DFT results

monoclinic HfO2 in P2_1/c, O interstitial (O_i), net spin moment: 1 μB for charge +1, 0 μB for charge 0 by r2SCAN (remark: such energies were too low in their lab check) -> vertical photoluminescence energy for electron capture at charge +1 2.67 eV